low quartz (SiO2), vacancy-F pair (VO–FO), charge 0, C1 symmetry, local vibrational mode: the only one, mainly a stretch of Si-F, in a phonon gap / PBEsol at r2SCAN's lattice (remark: its lab check passed, but had no case like this; may lie within the host's longitudinal optical band) / harmonic wavenumber 895 cm-1